LiAg2SbS3 [Cc]
functional: r²SCAN+rVV10
formation energy: -0.48 eV atom⁻¹

RbNaNi2F6 [Amm2]
functional: r²SCAN+rVV10
largest atom-resolved magnetic moment: 1.67 Bohr magnetons
magnetisation μ_0M: 0.00 T
magnetic energy difference ΔE = E_other − E_FM (lowest-energy other order): -118.3 meV per magnetic atom

SiO2 (silicon dioxide) [I4/mcm]
functional: hybrid DFT (HSE06)
computed electronic band gap: 6.85 eV
expt.: SiO2 (phase not stated): band gap = 9.0 eV (300 K)

Ti2Si3O10 [Fdd2]
functional: G0W0@r²SCAN
minimum vertical band gap from one-shot GW with spin-orbit coupling: 6.23 eV
computed energy of the minimum direct gap above E_g in G₀W₀ with SO coupling: 0.04 eV

Zr3Al3C5 [R3m]
functional: DFT (r2SCAN)
formation energy: -0.56 eV atom⁻¹

BiNi3O6 [Cmcm]
functional: hybrid DFT (HSE06)
computed electronic band gap: 1.03 eV

tetragonal copper manganese arsenide, compare: mixture
functional: PBEsol against the same mixture
PBEsol decomposition energy ΔE_decomp (compound minus competing-phase mixture): 102 meV per atom

ZrFeSi [Pnma], spin polarization neglected
functional: DFT (r2SCAN)
cell volume per atom: 14.7 Å^3/atom

elpasolite Cs2NaBiF6 [Fm-3m]
functional: DFT (r2SCAN)
crystallographic density D_x: 5.29 g/cm^3
E_coh: 3.86 eV atom⁻¹

La2AcAu3Sb4 [I-42d]
functional: r²SCAN+rVV10
crystallographic density D_x: 9.79 g/cm^3
energy above the lowest-energy combination of other phases: 5 meV per atom
E_coh: 4.57 eV atom⁻¹

AcOF [P4/nmm]
functional: hybrid DFT (HSE06)
computed E_g (direct): 5.83 eV

rutile TaO2 [P42/mnm]
functional: DFT (r2SCAN)
centroid of the occupied O p-projected density of states: -6.34 eV

HSi2O3Br [R3]
functional: rev-vdW-DF2
computed difference between the minimum direct gap and the fundamental band gap of the freestanding monolayer: 0.00 eV
isolated-layer ionization energy IE (work function if metallic): 7.27 eV
vacuum level difference across the freestanding monolayer: 0.72 eV
computed ΔE_g (free-standing 1L − bulk): 0.08 eV
net magnetic moment per unit area of a freestanding monolayer: 0 μB per nm²

EuOI (europium oxyiodide) [P4/nmm], U: 5, valence: 3
functional: r²SCAN+U, with Eu³⁺ and U = 5 eV
uppermost filled 4f level position calculated with r2SCAN + Hubbard U: -5.0 eV
r2SCAN+U energy of the lowest unoccupied 4f state: 0.8 eV

TlHgF3 [Pnma]
functional: DFT (r2SCAN)
formation energy: -1.72 eV atom⁻¹

CaC4O4 (calcium squarate) [I41/amd]
functional: DFT (r2SCAN)
shear modulus: 19 GPa
Young modulus: 52 GPa

α-tungsten hexachloride
functional: DFT (r2SCAN)
net magnetic moment μ: 0.00 μB per atom

La2ScAlO6 [Fm-3m]
functional: DFT (PBE)
net magnetic moment μ: 0.00 μB per atom

BaCu2S2 [C2/m]
functional: r²SCAN+rVV10
net magnetic moment μ: 0.00 μB per atom

KPdCrF6 [F-43m], element: Pd
functional: r²SCAN+U+V (U and V by linear response)
band gap calculated with r²SCAN+U+V: 4.96 eV

TlCdSbTe3 [R3m]
functional: r²SCAN+rVV10
shear modulus: 11.2 GPa
Young modulus: 30.5 GPa

Heusler Ni2ZrSn
functional: the RPA on formation and cohesion (on PBEsol's orbitals)
remark: from hcp Zr and white Sn
formation energy E_f at the RPA level: -0.55 eV atom⁻¹

Nd3(OH)9·4H2O [P21/m]
functional: r²SCAN+rVV10
remark: 4f moments left out
net magnetic moment μ: 0.00 μB per atom

Eu2O(OH)Cl [C2/m]
functional: DFT (PBE)
cell volume per atom: 18.2 Å^3/atom

Ca2Co3Fe2O10 [P1]
functional: DFT (r2SCAN)
net magnetic moment μ: 0.00 μB per atom

Rh5Pt2Al6 [R-3m]
functional: DFT (r2SCAN)
crystallographic density D_x: 9.99 g/cm^3
energy above the lowest-energy combination of other phases: 22 meV per atom
E_coh: 5.71 eV atom⁻¹
electronic density of states at the Fermi level N(E_F): 0.19 per eV per atom

Cs2Ca3Ge8 [C2/m]
functional: DFT (r2SCAN)
net magnetic moment μ: 0.00 μB per atom

Ni2Pd4CuZn [P4/mmm]
functional: DFT (r2SCAN)
largest atom-resolved magnetic moment: 1.12 Bohr magnetons
unsigned degree of spin polarisation at E_F: 74 %

VOCl (vanadium(III) oxide chloride) [Pmmn]
functional: r²SCAN+rVV10
shear modulus: 29 GPa
Young modulus: 71 GPa

NaGd2CF3 [R3m]
functional: DFT (PBE)
cell volume per atom: 15.8 Å^3/atom

Li2CuPO4 [I-42m]
functional: r²SCANh
net magnetic moment μ: 0.00 μB per atom

MnFeF6 [P2/c], transition: Néel
functional: r²SCAN+U fit to orders
molecular-field Néel point (fit to ordered spin states): 326 K
Weiss temperature θ from a fit to spin-configuration energies: -213 K
width of the magnon spectrum from mapping the energies of magnetic orders onto a spin model: 43 meV
magnon velocity v_m by energy-mapping analysis: 10.6 km s⁻¹